First-principles data

RPBE predicts that interstitial O at the coincidence interface of NiAl(110) with N-terminated wurtzite AlN(000-1) (one solute atom per 0.93 nm², matched at 8:11 surface cells, rotated by 12.4°, AlN strained by 3.7% and -2.7%) (remark: not checked against measurements; an idealized interface, with no sites tried inside the AlN) has a lowest segregation energy relative to an interstitial site in bulk NiAl (negative = favored) of -2.78 eV.